First-principles data

Task: estimate the r2SCAN meta-GGA result for a random substitutional alloy of Ga0.933Ru0.067As in No. 216.
Answer: formation energy from the elements -0.39 eV per atom

Q: What does r2SCAN meta-GGA give for a random substitutional alloy of AgIn0.233Sc0.767O2 in No. 166?
A: The formation energy from the elements is -2.19 eV per atom.

Q: What does r2SCAN+rVV10 give for PaOBr2 in R3m?
A: The formation energy from the elements is -2.56 eV per atom.

Q: What does r2SCAN meta-GGA give for a random alloy of Cu3V1.5As0.5O8 in P-1?
A: The formation energy from the elements is -1.55 eV per atom.

Q: What does r2SCAN meta-GGA give for a random substitutional alloy of Zr0.5Ta1.5Si in No. 140?
A: The formation energy from the elements is -0.64 eV per atom.

Task: estimate the r2SCAN+U result for a random alloy of BaMo0.75Sn0.25O3 in P4/mmm.
Answer: formation energy from the elements -2.61 eV per atom

Task: estimate the r2SCAN meta-GGA result for a random substitutional alloy of Ti0.5Zr0.5B2 in No. 191.
Answer: formation energy from the elements -1.04 eV per atom

Q: What does r2SCAN+rVV10 give for La2GeAt2 in No. 164?
A: The formation energy from the elements is -1.34 eV per atom.

Task: estimate the r2SCAN+rVV10 result for LaPS4 in No. 142.
Answer: formation energy from the elements -1.33 eV per atom

Q: What does r2SCAN meta-GGA give for a random substitutional alloy of Sc0.733Np0.267N in No. 225?
A: The formation energy from the elements is -1.96 eV per atom.

Q: What does r2SCAN+rVV10 give for NaZn2(SO3)2(OH)·H2O in No. 2?
A: The formation energy from the elements is -1.45 eV per atom.

Q: What does r2SCAN meta-GGA give for a random substitutional alloy of GaP0.745As0.255 in No. 216?
A: The formation energy from the elements is -0.50 eV per atom.